Simulation summary

According to r2SCAN, AuCu$_4$Sc$_5$ (space group P4/mmm, #123) has a width of hyperbolic range of 0.00 eV and a mean interband ε2 from 800 to 2500 nm of 22.
At the r2SCAN level, Ga$_2$InPd$_9$ (space group P4/mmm, #123) shows an electrons per atom (filled shells, Ga 4s) of 1.2, a band centre from the Fermi level (filled shells, Ga 4s) of -6.47 eV, an electrons per atom (filled shells, Ga 4p) of 1.9 and a band centre from the Fermi level (filled shells, Ga 4p) of -3.83 eV.
According to r²SCAN+rVV10, Ga$_2$BaSb$_2$ (space group R$\bar{3}$m, #166) has a sunlight absorbed by an opaque piece of 56 %, a daylight through a 10 nm film of 27 %, a width of hyperbolic range of 0.00 eV and a mean interband ε2 from 800 to 2500 nm of 4.4.
According to r²SCAN+rVV10, Y$_8$GeTe$_4$Se$_3$ (space group R$\bar{3}$m, #166) has a field gradient Vzz (Ge) of 0.16 ×10²¹ V/m², a field gradient's asymmetry (Ge) of 0.00, a quadrupole coupling size (Ge) of 0.744 MHz, a highest NQR line (Ge) of 0.124 MHz, a field gradient Vzz (Se) of 1.27 ×10²¹ V/m² and a field gradient's asymmetry (Se) of 0.45.